When a free-standing (011) film of 8 cation layers cut from polar orthorhombic (Pca21) Hf0.5Zr0.5O2 (polar axis c, Hf and Zr in alternate planes, 1×2 cell, with 1 × (O²⁻ added on the positive face and O²⁻ taken off on the negative face) per 75 Å² cell) is calculated with r2SCAN+rVV10 (remark: not checked against measurements), the ECoN in cation layer 7 (numbered from the positive face of the polarization) is 6.4 and the ECoN in cation layer 8 (numbered from the positive face of the polarization) is 5.0. We ran r2SCAN+rVV10 on a free-standing (101) slab of polar orthorhombic (Pca21) HfO2 with 8 cation layers (polar axis c, with 1 × (3 O replaced by 2 N) on each face per 36 Å² cell, faces named by its polarization as cut) (remark: not checked against measurements; the film left that phase as it relaxed, and what it became depends on the search) and found that its ECoN in cation layer 7 (numbered from the positive face of the polarization) is 6.1 and its ECoN in cation layer 8 (numbered from the positive face of the polarization) is 4.7.